compound	case	theory	remark	result
heavily doped InP (F-43m) with 3.12% substitution of P by C ([C] = 6.1×10²⁰ cm⁻³)	periodic array of neutral dopants, at the undoped r2SCAN+rVV10 lattice, no spin-orbit coupling	r2SCAN meta-GGA	not checked against measurements	Fermi level below the valence band edge (undoped host with as many holes in rigid bands) 0.175 eV; density of states at the Fermi level (undoped host with as many holes in rigid bands) 5.3e+21 per eV per cm³
Ge (Fd-3m) with Ga on 0.463% of the Ge sites (2.0×10²⁰ cm⁻³)	periodic array of neutral dopants, at the undoped r2SCAN lattice, no spin-orbit coupling, conduction band edge taken at L	TASK on r2SCAN geometries	not checked against measurements	Fermi level below the valence band edge (undoped host with as many holes in rigid bands) 0.170 eV; density of states at the Fermi level (undoped host with as many holes in rigid bands) 1.9e+21 per eV per cm³
heavily doped InAs (F-43m) with 3.7% substitution of In by Mg ([Mg] = 6.6×10²⁰ cm⁻³)	periodic array of neutral dopants, at the undoped r2SCAN+rVV10 lattice, no spin-orbit coupling	r2SCAN meta-GGA	not checked against measurements	Fermi level below the valence band edge (undoped host with as many holes in rigid bands) 0.203 eV; density of states at the Fermi level (undoped host with as many holes in rigid bands) 5e+21 per eV per cm³
hexagonal 2H-WSe2 (P63/mmc) with W sites 4.17% occupied by Nb (6.7×10²⁰ dopants/cm³)	bulk layered crystal, periodic array of neutral dopants, at the undoped r2SCAN+rVV10 lattice, no spin-orbit coupling	HSE06 on r2SCAN+rVV10 geometries	not checked against measurements; the sampled k-points may miss some valleys	Fermi level below the valence band edge (undoped host with as many holes in jellium) 0.310 eV
bulk GaN (P63mc) in which zinc occupies 2.78% of the gallium positions (impurity density 1.2×10²¹ cm⁻³)	periodic array of neutral dopants, at the undoped r2SCAN lattice, no spin-orbit coupling	r2SCAN meta-GGA	not checked against measurements	Fermi level below the valence band edge 0.123 eV; Fermi level below the conduction band edge 2.368 eV
heavily doped SiGe (F-43m) with 3.7% substitution of Si by Al ([Al] = 8.7×10²⁰ cm⁻³)	ordered alloy, periodic array of neutral dopants, at the undoped r2SCAN lattice, no spin-orbit coupling	LAK on r2SCAN geometries	not checked against measurements	Fermi level below the valence band edge (undoped host with as many holes in rigid bands) 0.321 eV; density of states at the Fermi level (undoped host with as many holes in rigid bands) 4.4e+21 per eV per cm³
SiGe:Al (F-43m, [Al] = 1.5×10²¹ cm⁻³, 6.25% of the Ge sublattice)	ordered alloy, periodic array of neutral dopants, at the undoped r2SCAN lattice, no spin-orbit coupling	HSE06 on r2SCAN geometries	not checked against measurements	Fermi level below the valence band edge (undoped host with as many holes in jellium) 0.450 eV
SiGe (F-43m) with In on 6.25% of the Si sites (1.5×10²¹ cm⁻³)	ordered alloy, periodic array of neutral dopants, at the undoped r2SCAN lattice, no spin-orbit coupling	LAK on r2SCAN geometries	not checked against measurements	Fermi level below the valence band edge (undoped host with as many holes in jellium) 0.440 eV
Al-substituted Si3Ge (P-4m2, 4.17% of the Si sublattice, dopant concentration 1.5×10²¹ cm⁻³)	ordered alloy, periodic array of neutral dopants, site beside 2 Si and 2 Ge, at the undoped r2SCAN lattice, site symmetry mm2, no spin-orbit coupling	HSE06 on r2SCAN geometries	not checked against measurements; another form is close in energy, and other methods may prefer it	Fermi level below the valence band edge 0.386 eV; Fermi level below the conduction band edge 1.171 eV
Fd-3m Si_(1−x)B_x with x = 0.781% (3.9×10²⁰ substitutional B atoms per cm³)	periodic array of neutral dopants, at the undoped r2SCAN lattice, no spin-orbit coupling	r2SCAN meta-GGA	not checked against measurements	Fermi level below the valence band edge (undoped host with as many holes in rigid bands) 0.164 eV; density of states at the Fermi level (undoped host with as many holes in rigid bands) 3.6e+21 per eV per cm³
4H-SiC:Al (P63mc, [Al] = 1.0×10²¹ cm⁻³, 2.08% of Si sites)	periodic array of neutral dopants, site beside 4 C (hexagonal), at the undoped r2SCAN lattice, site symmetry 3m, no spin-orbit coupling	TASK on r2SCAN geometries	not checked against measurements; another form is close in energy, and other methods may prefer it	Fermi level below the valence band edge 0.151 eV; Fermi level below the conduction band edge 3.101 eV
heavily doped GaAs (F-43m) with 3.7% substitution of Ga by Be ([Be] = 8.1×10²⁰ cm⁻³)	periodic array of neutral dopants, at the undoped r2SCAN lattice, no spin-orbit coupling	LAK on r2SCAN geometries	not checked against measurements	Fermi level below the valence band edge (undoped host with as many holes in rigid bands) 0.247 eV; density of states at the Fermi level (undoped host with as many holes in rigid bands) 5.2e+21 per eV per cm³
2H-WSe2 (P63/mmc) with As on 1.56% of the Se sites (5.0×10²⁰ cm⁻³)	bulk layered crystal, periodic array of neutral dopants, at the undoped r2SCAN+rVV10 lattice, no spin-orbit coupling	LAK on r2SCAN+rVV10 geometries	not checked against measurements	Fermi level below the valence band edge (undoped host with as many holes in rigid bands) 0.264 eV; density of states at the Fermi level (undoped host with as many holes in rigid bands) 4.2e+21 per eV per cm³
heavily doped InAs (F-43m) with 3.12% substitution of In by Zn ([Zn] = 5.6×10²⁰ cm⁻³)	periodic array of neutral dopants, at the undoped r2SCAN+rVV10 lattice, no spin-orbit coupling	LAK on r2SCAN geometries	not checked against measurements	Fermi level below the valence band edge 0.172 eV; Fermi level below the conduction band edge 0.758 eV
hexagonal 2H-WS2 (P63/mmc) with S sites 1% occupied by P (3.7×10²⁰ dopants/cm³)	bulk layered crystal, periodic array of neutral dopants, at the undoped r2SCAN+rVV10 lattice, no spin-orbit coupling	r2SCAN on r2SCAN+rVV10 geometries	not checked against measurements	Fermi level below the valence band edge (undoped host with as many holes in rigid bands) 0.268 eV; density of states at the Fermi level (undoped host with as many holes in rigid bands) 2.1e+21 per eV per cm³
hexagonal 2H-MoS2 (P63/mmc) with S sites 2.08% occupied by P (7.7×10²⁰ dopants/cm³)	bulk layered crystal, periodic array of neutral dopants, at the undoped r2SCAN+rVV10 lattice, no spin-orbit coupling	TASK on r2SCAN+rVV10 geometries	not checked against measurements	Fermi level below the valence band edge (undoped host with as many holes in jellium) 0.399 eV
GaAs (F-43m) with Be on 6.25% of the Ga sites (1.4×10²¹ cm⁻³)	periodic array of neutral dopants, at the undoped r2SCAN lattice, no spin-orbit coupling	HSE06 on r2SCAN geometries	not checked against measurements	Fermi level below the valence band edge (undoped host with as many holes in rigid bands) 0.354 eV; density of states at the Fermi level (undoped host with as many holes in rigid bands) 6.2e+21 per eV per cm³
bulk GaN (P63mc) in which magnesium occupies 6.25% of the gallium positions (impurity density 2.7×10²¹ cm⁻³)	periodic array of neutral dopants, at the undoped r2SCAN lattice, no spin-orbit coupling	r2SCAN meta-GGA	not checked against measurements; the Fermi level is uncertain	Fermi level below the valence band edge 0.180 eV; Fermi level below the conduction band edge 2.586 eV
hexagonal 2H-WS2 (P63/mmc) with S sites 1% occupied by As (3.7×10²⁰ dopants/cm³)	bulk layered crystal, periodic array of neutral dopants, at the undoped r2SCAN+rVV10 lattice, no spin-orbit coupling	LAK on r2SCAN+rVV10 geometries	not checked against measurements	Fermi level below the valence band edge 0.260 eV; Fermi level below the conduction band edge 1.421 eV
InP (F-43m) with Si on 3.12% of the P sites (6.1×10²⁰ cm⁻³)	periodic array of neutral dopants, at the undoped r2SCAN+rVV10 lattice, no spin-orbit coupling	LAK on r2SCAN geometries	not checked against measurements	Fermi level below the valence band edge (undoped host with as many holes in rigid bands) 0.166 eV; density of states at the Fermi level (undoped host with as many holes in rigid bands) 5.7e+21 per eV per cm³
boron-doped Si3Ge (P-4m2) containing 3.8×10²⁰ cm⁻³ of substitutional B_Ge (3.12% of that sublattice)	ordered alloy, periodic array of neutral dopants, at the undoped r2SCAN lattice, no spin-orbit coupling	TASK on r2SCAN geometries	not checked against measurements	Fermi level below the valence band edge (undoped host with as many holes in jellium) 0.209 eV
InP:Ge (F-43m, [Ge] = 1.2×10²¹ cm⁻³, 6.25% of the P sublattice)	periodic array of neutral dopants, at the undoped r2SCAN+rVV10 lattice, no spin-orbit coupling	TASK on r2SCAN geometries	not checked against measurements	Fermi level below the valence band edge 0.221 eV; Fermi level below the conduction band edge 1.886 eV
heavily doped InP (F-43m) with 3.12% substitution of P by Ge ([Ge] = 6.1×10²⁰ cm⁻³)	periodic array of neutral dopants, at the undoped r2SCAN+rVV10 lattice, no spin-orbit coupling	LAK on r2SCAN geometries	not checked against measurements	Fermi level below the valence band edge (undoped host with as many holes in jellium) 0.165 eV
hexagonal 2H-WSe2 (P63/mmc) with W sites 3.12% occupied by Ta (5.0×10²⁰ dopants/cm³)	bulk layered crystal, periodic array of neutral dopants, at the undoped r2SCAN+rVV10 lattice, no spin-orbit coupling	TASK on r2SCAN+rVV10 geometries	not checked against measurements; the sampled k-points may miss some valleys	Fermi level below the valence band edge 0.230 eV; Fermi level below the conduction band edge 1.585 eV
heavily doped GaAs (F-43m) with 3.7% substitution of As by Si ([Si] = 8.1×10²⁰ cm⁻³)	periodic array of neutral dopants, at the undoped r2SCAN lattice, no spin-orbit coupling	TASK on r2SCAN geometries	not checked against measurements	Fermi level below the valence band edge (undoped host with as many holes in jellium) 0.263 eV
heavily doped SiGe (F-43m) with 3.7% substitution of Si by Ga ([Ga] = 8.7×10²⁰ cm⁻³)	ordered alloy, periodic array of neutral dopants, at the undoped r2SCAN lattice, no spin-orbit coupling	r2SCAN meta-GGA	not checked against measurements	Fermi level below the valence band edge 0.327 eV; Fermi level below the conduction band edge 1.021 eV
GaN (space group P6_3mc) doped with 6.1×10²⁰ cm⁻³ of Zn replacing 1.39% of the Ga atoms	periodic array of neutral dopants, at the undoped r2SCAN lattice, no spin-orbit coupling	TASK on r2SCAN geometries	not checked against measurements	Fermi level below the valence band edge (undoped host with as many holes in rigid bands) 0.106 eV; density of states at the Fermi level (undoped host with as many holes in rigid bands) 9.2e+21 per eV per cm³
Si (Fd-3m) with Al on 0.781% of the Si sites (3.9×10²⁰ cm⁻³)	periodic array of neutral dopants, at the undoped r2SCAN lattice, no spin-orbit coupling	TASK on r2SCAN geometries	not checked against measurements	Fermi level below the valence band edge (undoped host with as many holes in rigid bands) 0.187 eV; density of states at the Fermi level (undoped host with as many holes in rigid bands) 3.2e+21 per eV per cm³
In-substituted Ge (Fd-3m, dopant site fraction 3.12%, dopant density 1.4×10²¹ cm⁻³)	periodic array of neutral dopants, at the undoped r2SCAN lattice, no spin-orbit coupling, conduction band edge taken at L	HSE06 on r2SCAN geometries	not checked against measurements	Fermi level below the valence band edge (undoped host with as many holes in jellium) 0.492 eV
4H-SiC:B (P63mc, [B] = 1.0×10²¹ cm⁻³, 2.08% of C sites)	periodic array of neutral dopants, site beside 4 Si (quasi-cubic), at the undoped r2SCAN lattice, site symmetry 3m, no spin-orbit coupling	r2SCAN meta-GGA	not checked against measurements; another form is close in energy, and other methods may prefer it	Fermi level below the valence band edge (undoped host with as many holes in jellium) 0.162 eV
hexagonal 2H-WS2 (P63/mmc) with S sites 1.56% occupied by P (5.7×10²⁰ dopants/cm³)	bulk layered crystal, periodic array of neutral dopants, at the undoped r2SCAN+rVV10 lattice, no spin-orbit coupling	HSE06 on r2SCAN+rVV10 geometries	not checked against measurements	Fermi level below the valence band edge 0.352 eV; Fermi level below the conduction band edge 1.822 eV
Si3Ge (P-4m2) with Al on 1.04% of the Si sites (3.8×10²⁰ cm⁻³)	ordered alloy, periodic array of neutral dopants, site beside 2 Si and 2 Ge, at the undoped r2SCAN lattice, site symmetry mm2, no spin-orbit coupling	TASK on r2SCAN geometries	not checked against measurements; another form is close in energy, and other methods may prefer it	Fermi level below the valence band edge 0.200 eV; Fermi level below the conduction band edge 0.910 eV